Calculated properties

With DFT-HSE06, we obtain for a GaAlSSe2(010) slab in Cc (11.5 Å thick film) a conduction band minimum below the vacuum level of 3.5 eV.
With vdW-DF-cx, we obtain for the (100) surface of SrRuGe3 in I4mm (6.6 Å film) a density of states within about 0.2 eV of the Fermi energy of 0.608 states/eV per atom.